Calculated properties

With G0W0@r2SCAN (with r2SCAN's spin-orbit coupling added), we obtain for Cs2Pd3Se4 in Fmmm a calculated least direct gap by G0W0 with spin-orbit coupling of 2.07 eV and a calculated excess of the least direct gap over the band gap by G0W0 with spin-orbit coupling of 0.10 eV. Calculations on ZnGeAsP in Cc with G0W0@r2SCAN (with r2SCAN's spin-orbit coupling added) yield a calculated least direct gap by G0W0 with spin-orbit coupling of 1.66 eV and a calculated excess of the least direct gap over the band gap by G0W0 with spin-orbit coupling of 0.02 eV. Calculations on Zn2Sn2SbP3 in C2 with G0W0@r2SCAN (with r2SCAN's spin-orbit coupling added) yield a calculated least direct gap by G0W0 with spin-orbit coupling of 1.02 eV and a calculated excess of the least direct gap over the band gap by G0W0 with spin-orbit coupling of 0.00 eV. With G0W0@r2SCAN (with r2SCAN's spin-orbit coupling added), we obtain for CsI7 in Cmcm a calculated least direct gap by G0W0 with spin-orbit coupling of 1.97 eV and a calculated excess of the least direct gap over the band gap by G0W0 with spin-orbit coupling of 0.07 eV.